First-principles data

[GGA-PBEsol] Mo2RuNi intermetallic (space group I4/mmm): elastic Debye temperature = 490.2 K
[GGA-PBEsol] CaZrP2 (calcium zirconium phosphide) (space group R3m): elastic Debye temperature = 418.1 K